First-principles data

Calculations on a C atom (bonded to 3 H and C; one of 2 alike) of intact adsorbed iPrOH on HfO2(-111) (monoclinic, fluorinated, F coverage 18.3 nm⁻²) (areal coverage of 0.76 per square nanometer) with PBEsol ΔSCF on r2SCAN+rVV10 geometries (remark: not checked against measurements; the surface is metastable, as it has a lower form; a bond of the surface opens) yield a core-level C 1s binding-energy shift (relative to C bonded to 3 H and C in gaseous iPrOH, a mean over 2 such atoms) of 0.32 eV.